Simulation summary

- clean Ru(0001), reaction Ru(dmbd)(CO)3 → C9H9O3Ru* + H* (by C-H scission; Ru(dmbd)(CO)3 = tricarbonyl(2,3-dimethylbutadiene)ruthenium) at a full inhibitor layer of acetylacetone (enol) (bound by Hacac → C5H7O2* + ½ H2; 2.5 per nm²), supercell area 1.57 nm², p<sub>gas</sub> = 10 Pa: transition-state theory on r2SCAN+rVV10 (remark: not checked against measurements; an unconfirmed saddle; its electronic state is in doubt; with estimated vibrations) E<sub>a</sub>(from adsorbed state, 250 °C) in the Arrhenius rate law 1.72 eV, log10 of the attempt frequency for reaction from the adsorbed state in s⁻¹ at 250 °C 11.7, lg(k/s⁻¹) for the reaction starting from the adsorbed state, 250 °C -4.8, log10 of the reaction probability per impingement at T = 250 °C -16.7
- a-SiO<sub>2</sub> (4.1 OH/nm²), reaction [C4H10O2Si]H* + Ru(EtCp)2 → [C4H10O2Si]Ru(EtCp)* + EtCpH (Ru(EtCp)2 = bis(ethylcyclopentadienyl)ruthenium) at a full inhibitor layer of butyltrihydroxysilane (bound by Si(nBu)(OH)3 + H* → SiC4H11O2* + H2O; 2.8 per nm²), supercell area 1.45 nm², p<sub>gas</sub> = 10 Pa: transition-state theory on rev-vdW-DF2//r2SCAN+rVV10 (remark: not checked against measurements; one patch of a glass that a learned potential made; the slab has a lower form; with estimated vibrations) E<sub>a</sub>(from adsorbed state, 250 °C) in the Arrhenius rate law 1.90 eV, lg(k/s⁻¹) for the reaction starting from the adsorbed state, 250 °C -7.3, lg(k<sub>rev</sub>/s⁻¹), T = 250 °C 4.8, Arrhenius activation energy for desorption of the gaseous product at 250 °C 1.46 eV, log10 k in s⁻¹ for the product desorption step at 250 °C 3.6, log10 of the reaction probability per impingement at T = 250 °C -20.4
- a-Al<sub>2</sub>O<sub>3</sub> (7.2 OH/nm²), reaction O-H* + MoO2Cl2 → O-MoO2Cl* + HCl at a full inhibitor layer of tris(dimethylamino)(methyl)silane (bound by SiMe(NMe2)3 + H* → SiC5H15N2* + C2H7N; 1.8 per nm²), supercell area 1.11 nm², p<sub>gas</sub> = 10 Pa: transition-state theory on r2SCAN+rVV10 (remark: not checked against measurements; one patch of a glass that a learned potential made; other bonds change too; the slab has a lower form; with estimated vibrations) E<sub>a</sub>(from adsorbed state, 400 °C) in the Arrhenius rate law 1.14 eV, log10 of the attempt frequency for reaction from the adsorbed state in s⁻¹ at 400 °C 13.2, lg(k/s⁻¹) for the reaction starting from the adsorbed state, 400 °C 4.7, lg(k<sub>rev</sub>/s⁻¹), T = 400 °C 9.9, log10 of the reaction probability per impingement at T = 400 °C -4.1
- pristine (100) surface of TiN, reaction [C4H9S]* + Ru(C6H6)(chd) → [C4H9S]Ru(C6H6)* + chd (Ru(C6H6)(chd) = (benzene)(1,3-cyclohexadiene)ruthenium) at a full inhibitor layer of butanethiol (bound by BuSH → C4H9S* + ½ H2; 5.6 per nm²), supercell area 1.78 nm², p<sub>gas</sub> = 10 Pa: transition-state theory on rev-vdW-DF2//r2SCAN+rVV10 (remark: not checked against measurements; from a constrained structure, not a true saddle; its electronic state is in doubt; the reference layer relaxed to a lower form; with estimated vibrations) E<sub>a</sub>(from adsorbed state, 250 °C) in the Arrhenius rate law 5.91 eV, lg(k/s⁻¹) for the reaction starting from the adsorbed state, 250 °C -43.9, log10 of the reaction probability per impingement at T = 250 °C -59.0
- amorphous Si3N4 with 4.3 NH2 and 4.3 NH per nm², reaction N-H* + HfCl4 → N-HfCl3* + HCl at a full inhibitor layer of acetylacetone (enol) (bound by Hacac + NH2* → C5H7O2* + NH3; 3.4 per nm²), less one molecule per cell,, 1.16 nm² cell, gas at 10 Pa: transition-state theory on ωB97M-V//r2SCAN+rVV10 (remark: not checked against measurements; from a constrained structure, not a true saddle; its edge-sharing tetrahedra may be unusually reactive; one patch of a glass that a learned potential made; the slab has a lower form; with estimated vibrations) E<sub>a</sub>(from adsorbed state, 250 °C) in the Arrhenius rate law 1.12 eV, lg(k/s⁻¹) for the reaction starting from the adsorbed state, 250 °C 2.3, log10 of the reaction probability per impingement at T = 250 °C -4.6
- clean W(110), reaction Ru(tmm)(CO)3 → C7H5O3Ru* + H* (by C-H scission; Ru(tmm)(CO)3 = tricarbonyl(trimethylenemethane)ruthenium) at a full inhibitor layer of trimethoxy(propyl)silane (bound by Si(nPr)(OMe)3 → SiC5H13O2* + CH2O* + ½ H2; 2.0 per nm²), less one molecule per cell,, supercell area 1.48 nm², p<sub>gas</sub> = 10 Pa: transition-state theory on rev-vdW-DF2//r2SCAN+rVV10 (remark: not checked against measurements; the reference layer relaxed to a lower form; with estimated vibrations) E<sub>a</sub>(from adsorbed state, 250 °C) in the Arrhenius rate law 0.15 eV, lg(k/s⁻¹) for the reaction starting from the adsorbed state, 250 °C 11.6, lg(k<sub>rev</sub>/s⁻¹), T = 250 °C 5.7, log10 of the reaction probability per impingement at T = 250 °C 0.0
- a-HfO<sub>2</sub> (6.7 OH/nm²), reaction Hf(NEtMe)4 → HfC12H32N4(H)* (in which the surface's O-H bond parts, with what it took from the surface in brackets; Hf(NEtMe)4 = tetrakis(ethylmethylamido)hafnium) at a full inhibitor layer of (dimethylamino)trimethylsilane (bound by SiMe3(NMe2) + H* → SiC3H9* + C2H7N; 2.5 per nm²), supercell area 1.19 nm², p<sub>gas</sub> = 10 Pa: transition-state theory on r2SCAN+rVV10 (remark: not checked against measurements; an unconfirmed saddle; one patch of a glass that a learned potential made; with estimated vibrations) E<sub>a</sub>(from adsorbed state, 250 °C) in the Arrhenius rate law 0.61 eV, log10 of the attempt frequency for reaction from the adsorbed state in s⁻¹ at 250 °C 12.6, lg(k/s⁻¹) for the reaction starting from the adsorbed state, 250 °C 6.6, log10(forward TOF / s⁻¹) at 250 °C, without the back reaction -1.9
- (2×1)-reconstructed Si(100) with each dimer capped by one OH and one H (OH groups all on the same side of the row), reaction O-H* + MoO2Cl2 → O-MoO2Cl* + HCl at a full inhibitor layer of (dimethylamino)trimethylsilane (bound by SiMe3(NMe2) + H* → SiC3H9* + C2H7N; 3.4 per nm²), less one molecule per cell,, supercell area 1.18 nm², p<sub>gas</sub> = 10 Pa: transition-state theory on rev-vdW-DF2//r2SCAN+rVV10 (remark: not checked against measurements; an unconfirmed saddle; with estimated vibrations) E<sub>a</sub>(from adsorbed state, 400 °C) in the Arrhenius rate law 0.83 eV, lg(k/s⁻¹) for the reaction starting from the adsorbed state, 400 °C 7.0, log10 of the reaction probability per impingement at T = 400 °C -6.3
- Cu<sub>2</sub>O(100) with 5.6×10¹⁴ cm⁻² bridging OH (copper native oxide model), reaction Ru(PhEt)(Et-chd) → Ru(PhEt)* + Et-chd (Ru(PhEt)(Et-chd) = (1-ethyl-1,4-cyclohexadiene)(ethylbenzene)ruthenium), supercell area 1.43 nm², p<sub>gas</sub> = 10 Pa: transition-state theory on HSE06-D3(BJ)//r2SCAN+rVV10 (remark: r2SCAN+rVV10 missed its lab check on sticking probabilities; a higher saddle may lie on the way; a lower path may exist; crowded by its periodic images; with estimated vibrations) E<sub>a</sub>(from adsorbed state, 250 °C) in the Arrhenius rate law 2.46 eV, lg(k/s⁻¹) for the reaction starting from the adsorbed state, 250 °C -11.5
- clean Cu(111), reaction Ru(tmm)(CO)3 → Ru(tmm)(CO)2* + CO* (Ru(tmm)(CO)3 = tricarbonyl(trimethylenemethane)ruthenium) at a full inhibitor layer of pyridine (bound by pyridine → C5H4N* + ½ H2; 4.7 per nm²), supercell area 1.48 nm², p<sub>gas</sub> = 10 Pa: transition-state theory on r2SCAN+rVV10 (remark: not checked against measurements; a higher saddle may lie on the way; a surface atom is drawn up, over an unknown barrier; an unconfirmed saddle; with estimated vibrations) E<sub>a</sub>(from adsorbed state, 250 °C) in the Arrhenius rate law 2.72 eV, log10 of the attempt frequency for reaction from the adsorbed state in s⁻¹ at 250 °C 13.0, lg(k/s⁻¹) for the reaction starting from the adsorbed state, 250 °C -13.2, lg(k<sub>rev</sub>/s⁻¹), T = 250 °C 7.5, log10(forward TOF / s⁻¹) at 250 °C, without the back reaction -22.8
- clean Co(0001), reaction [C4H7O]* + HfCl4 → Cl* + [C4H7O]HfCl3* at a full inhibitor layer of butanal (bound by butanal → C4H7O* + ½ H2; 6.1 per nm²), less one molecule per cell,, supercell area 1.47 nm², p<sub>gas</sub> = 10 Pa: transition-state theory on rev-vdW-DF2//r2SCAN+rVV10 (remark: not checked against measurements; from a constrained structure, not a true saddle; the reference layer relaxed to a lower form; the top may be a constrained point on the way into the layer; with estimated vibrations) E<sub>a</sub>(from adsorbed state, 250 °C) in the Arrhenius rate law 0.81 eV, lg(k/s⁻¹) for the reaction starting from the adsorbed state, 250 °C 4.6, lg(k<sub>rev</sub>/s⁻¹), T = 250 °C -1.4, log10(forward TOF / s⁻¹) at 250 °C, without the back reaction -7.3